According to HISS, ZnFePO5 in P-1 has a calculated occupied-unoccupied gap of 4.481 eV and a largest single-site spin moment (m_max) of 4.176 μ_B.